Computed values

r²SCAN+SOC run on Mo5Pt4 (space group I4/mmm) finished: DOS near EF (about ±0.4 eV) = 0.793 states/eV per atom
r²SCAN+SOC run on Y2ScAs2 (space group P4/mbm), neutral Y vacancy, 30-atom cell finished: DOS near EF (about ±0.4 eV) = 0.581 states/eV per atom
HSE run on YRh4Ge2 (space group P42/mnm) finished: DOS near EF (about ±0.4 eV) = 0.448 states/eV per atom
r²SCAN+D3(BJ) run on cubic Laves phase lanthanum dialuminide (space group Fd-3m), indium-for-aluminum substitution (InAl), 1 of 16 replaced finished: DOS near EF (about ±0.4 eV) = 0.547 states/eV per atom
BEEF-vdW run on Heusler GdPd2In, hafnium-for-gadolinium substitution (HfGd), 1 of 8 replaced finished: DOS near EF (about ±0.4 eV) = 0.649 states/eV per atom, spin polarization around the Fermi energy = -11.45 %, net spin magnetisation per cell = 50.2 μ_B, max. atomic spin moment ms = 6.803 μ_B
GGA-PBEsol run on TaNbCo4Ga2 (space group P4/mmm) finished: DOS near EF (about ±0.4 eV) = 0.542 states/eV per atom, spin polarization around the Fermi energy = -0.64 %, max. atomic spin moment ms = 0.973 μ_B, E_MAE (easy axis > 0) = 0.016 meV atom⁻¹, magnetocrystalline anisotropy energy density (positive for an easy axis) = 0.199 MJ/m³, element-resolved orbital moment for the most magnetic element = 0.045 μ_B
GGA-PBEsol run on MgSc2Sn (space group P4/mmm) finished: DOS near EF (about ±0.4 eV) = 0.956 states/eV per atom
r²SCAN run on HfTiV2Ge2 (space group I4mm), magnesium-for-titanium substitution (Mg_Ti), 1 of 5 replaced finished: DOS near EF (about ±0.4 eV) = 0.561 states/eV per atom
HSE run on Mg3YPd4 (space group P4/mmm), neutral Mg vacancy (site 3 of 3), 32-atom cell finished: DOS near EF (about ±0.4 eV) = 0.320 states/eV per atom
r²SCAN run on Y8Ni (space group P-62m) finished: DOS near EF (about ±0.4 eV) = 1.148 states/eV per atom
r²SCAN+SOC run on Mg2ScTi3S8 (space group R-3m), N substituting for S (next to 1 Mg and 3 Ti), 1 in 16 (remark: doubtful: the average over energy may be far from the value at the Fermi level itself, and can even change the other way) finished: DOS near EF (about ±0.4 eV) = 0.596 states/eV per atom
GGA-PBEsol run on L12 Fe3Ga, lead-for-iron substitution (PbFe), 1 of 24 replaced finished: DOS near EF (about ±0.4 eV) = 0.645 states/eV per atom, spin polarization around the Fermi energy = -42.50 %, net spin magnetisation per cell = 50.93 μ_B, max. atomic spin moment ms = 2.373 μ_B